Computed values

HISS+SOC gives the TaNbVW (110) surface [F-43m] (4.5 Å thick layer) (remark: doubtful: it includes the strain energy of another functional's geometry) a surface energy of 2.96 J/m2.
DFT-PBEsol gives Zn2OSe [I-42d] a shear modulus (Hill average) of 32.72 GPa, a Young's modulus (Hill average) of 88.20 GPa, an elastic constant C11 of 119.2 GPa, an elastic constant C12 of 81.50 GPa and an elastic constant C13 of 85.85 GPa.
SOGGA gives the CoNiCu3 (11-20) surface [R3m] (6.2 Å thick layer) (remark: doubtful: it includes the strain energy of another functional's geometry) a surface energy of 2.40 J/m2.
DFT (LDA) predicts that substitutional Zn on the Co site (site 1 of 6) in CoPd [P3m1] (16.7% Zn-doped) has a density of states within about 0.4 eV of the Fermi level of 1.663 states/eV per atom, a spin polarisation near the Fermi level of -11.07 %, a net spin moment of the cell of 4.291 μB and a largest spin moment on one atom of 1.890 μB.